Calculated properties

SrAg2Ge2 [I4/mmm], (101) surface, ending in Sr over Ag
functional: r²SCAN
work function φ: 1.96 eV

tricalcium diarsenide [#164], (10-11) surface plane, Ca termination above As, from the bulk band edges
functional: r2SCAN+rVV10
valence band maximum below the vacuum level: 3.07 eV

rhombohedral lanthanum gallium oxide, fluorine substitutional on oxygen (F(O))
functional: r2SCAN with HSE06 band edges
(−/+) transition level above the valence band: 5.27 eV
(−/+) transition level below the conduction band: 0.20 eV

MnAuSn [#216], (111) surface plane, Sn termination above Au
functional: r²SCAN
work function φ: 4.30 eV

hafnium(IV) oxide [#29], indium substitutional on hafnium (In(Hf))
functional: HSE06
metastable (2−/−) double acceptor level above the valence band: 6.03 eV
metastable (2−/−) double acceptor level below the conduction band: 0.05 eV

YCrI6 [#5]
functional: r2SCAN+U+rVV10
net magnetization: 0.38 μB/atom

trisodium arsenide [#194], (0001) surface plane, Na termination above NaAs, from the bulk band edges
functional: HSE06
conduction band minimum below the vacuum level: 2.21 eV

Bi3In5S12 [#12], bismuth on the indium site (Bi(In)), under growth conditions most conducive to the defect, on the 2a site at (0, 0, 0)
functional: r2SCAN with HSE06 band edges
charge-state 0 formation energy (E_F at the VB maximum): 0.33 eV
charge-state -1 formation energy (E_F at the VB maximum): 2.49 eV
charge-state -2 formation energy (E_F at the VB maximum): 4.66 eV

TbSF [P4/nmm], interstitial Tb
functional: DD-RSH-CAM
remark: further charges may be stable; 4f levels left out
(2+/3+) triple donor level above the valence band: 2.43 eV
(2+/3+) triple donor level below the conduction band: 0.21 eV
(+/2+) double donor level above the valence band: 2.55 eV
(+/2+) double donor level below the conduction band: 0.09 eV
(0/+) donor level above the valence band: 2.61 eV
(0/+) donor level below the conduction band: 0.02 eV

magnesium carbodiimide [#166], copper substitutional on magnesium (Cu(Mg))
functional: r2SCAN with HSE06 band edges
zero-phonon energy for electron capture at a centre of charge 0: 2.80 eV
relaxation energy for electron capture in charge state 0: 0.78 eV
⟨ħω⟩ (e⁻ capture, initial q = 0): 92 meV
Huang–Rhys factor S (lower bound, electron capture, q = 0): 8.5
classical ΔE_b for nonradiative electron capture at charge 0: 1.31 eV
E_em (radiative e⁻ capture, initial charge 0): 2.02 eV

Ca6RuO8 [#225], (210) surface plane, O termination above Ca2RuO2, from the bulk band edges
functional: r²SCAN
valence band maximum below the vacuum level: 3.08 eV

Rb2NpI6 [#148]
functional: r2SCAN+rVV10
E_above_hull: 9 meV/atom
cohesive energy per atom: 3.13 eV/atom
mass density: 4.86 g cm⁻³
formation energy per atom including spin-orbit coupling: -1.421 eV/atom